Task: estimate the SevenNet-l3i5 (machine-learned potential) result for monoclinic Al₂O₆ScY (space group #14).
Answer: Hill-averaged shear modulus GH 62.20 GPa, Young's modulus E in the Hill approximation 161.6 GPa, isotropic Poisson ratio (VRH) 0.299, vL (polycrystal) 7.356 km s⁻¹, transverse wave speed cT in a polycrystalline solid 3.938 km s⁻¹ and ΘD (elastic) 576.0 K

Task: estimate the SevenNet-0+D3(BJ) (machine-learned potential) result for trigonal Ga₄Se₃Te (space group #156) (-0.5% uniaxial strain along [0001]) (remark: without LO-TO splitting).
Answer: highest-frequency Γ mode without LO–TO splitting 282 cm⁻¹

Q: What does r2SCAN give for monoclinic LuO₈Ta₂Y (space group #3) (-1.2% biaxial strain in the (010) plane)?
A: The calculated lowest direct band-gap energy E_dir is 4.930 eV.

Task: estimate the LDA result for tetragonal C₃Si₂Sn (space group #119).
Answer: incompressibility 198 GPa

Task: estimate the PBE result for HfTi2VO8 (space group Pmmm) (-1% uniaxial strain along [001]).
Answer: V/N 11 Å3/atom

Q: What does PBEsol give for tetragonal N₂TiZr (space group #123) (at 6 GPa)?
A: The V/N is 10 Å3/atom.

Measurements on Nb3S4 (P63/m) find a = 9.583, c = 3.376 Å (hexagonal).
Q: What does PBE give for Nb3S4 (space group P63/m)?
A: The lattice parameter a is 9.631 angstrom, the lattice parameter c is 3.389 angstrom, the ρ_calc is 4.965 g/cm³ and the mean nearest-neighbour distance is 2.482 angstrom.

Q: What does PBE+U give for monoclinic ErFeGe₂O₇ (space group #12)?
A: The enthalpy of formation is -2.5 eV/atom.

Task: estimate the PBEsol result for cubic AlP (+3% uniaxial strain along [001]).
Answer: V/N 21 Å3/atom

Task: estimate the LDA result for trigonal MgPbSe₂ (space group #156) (at 2 GPa).
Answer: calculated lowest direct band-gap energy E_dir 1.127 eV

Task: estimate the PBE result for a free-standing 2D crystal of Br₂CuLi (+1% uniaxial strain in its plane, at right angles to a shortest lattice vector, other dimensions held) (remark: doubtful: the reference from which the result counts may be unsound).
Answer: E_vac − E_CBM 3.2 eV

Task: estimate the PBE0 result for Ca3AsSb (space group Pm-3m) (-1.2% uniaxial strain along [110]).
Answer: calculated lowest direct band-gap energy E_dir 1.623 eV

Task: estimate the PET-MAD-S 1.6 (machine-learned potential) result for rhombohedral MgSe₂Sr (space group #166) (-2.25% biaxial strain in the (0001) plane, other dimensions held).
Answer: strain-induced change in total energy 10.76 meV/atom and mean in-plane normal stress in the tension-positive convention -3.162 GPa

Q: What does MACE-MPA-0 (machine-learned potential) give for rhombohedral BiLi₂O₆Sb (space group #146)?
A: The frequency of the lowest Γ-point optical mode (negative values denote imaginary frequencies) is 103.2 cm⁻¹.

Q: What does MACE-MPA-0 (machine-learned potential) give for Cd4SeTe3 (space group P3m1)?
A: The frequency of the lowest Γ-point optical mode (negative values denote imaginary frequencies) is 22.74 cm⁻¹.

Q: What does PBE give for tetragonal LuNaO₂ (space group #141) (+2.25% biaxial strain in the (001) plane, other dimensions held)?
A: The strain-induced change in total energy is 11.72 meV/atom and the mean in-plane normal stress in the tension-positive convention is 6.327 GPa.

Q: What does PBE give for hexagonal CuS₃Sr₂ (space group #174)?
A: The ρ_calc is 2.957 g/cm³, the mean nearest-neighbour distance is 2.451 angstrom, the lattice parameter a is 7.045 angstrom, the lattice parameter c is 4.376 angstrom and the mean radius of the first coordination shell around the strontium site is 2.956 angstrom.

Task: estimate the r²SCAN+SOC result for rhombohedral Ga₇NSb₆ (space group #160).
Answer: near-Fermi-level density of states (DOS, window half-width ≈ 0.4 eV) 0.110 states/eV per atom

In the lab, AlSb (F-43m) shows a refractive index of 3.18. In the lab, AlSb (cubic, F-43m) shows an electronic permittivity of 10.2.
Task: estimate the PBE result for wurtzite AlSb (space group P63mc) (remark: doubtful).
Answer: one-third of the trace of the high-frequency dielectric tensor 11.80 and directionally averaged long-wavelength refractive index 3.435

Q: What does AM05 give for Pb2SnTiS6 (space group Amm2) (at 4 GPa)?
A: The calculated band gap is 0.0 eV.

Q: What does PBE give for monoclinic C₅GeSn₆ (space group #8)?
A: The ρ_calc is 6.412 g/cm³, the mean nearest-neighbour distance is 2.243 angstrom, the lattice parameter a is 16.29 angstrom, the lattice parameter b is 3.682 angstrom, the lattice parameter c is 7.494 angstrom and the angle between the a and c axes of the conventional cell is 103.3 degrees.

Q: What does PBE give for cubic BaLaLiO₆Te (space group #216)?
A: The V/N is 13 Å3/atom.

When Au5Sn (R32) is measured, the formation enthalpy is -34.8 kJ/mol (ζ′, hcp).
Q: What does PBE give for rhombohedral Au₅Sn (space group #155)?
A: The enthalpy of formation is 0.0 eV/atom.

Q: What does MACE-MPA-0 (machine-learned potential) give for TaZr4Ti3Si8 (space group Pm)?
A: The frequency of the lowest Γ-point optical mode (negative values denote imaginary frequencies) is 88.79 cm⁻¹.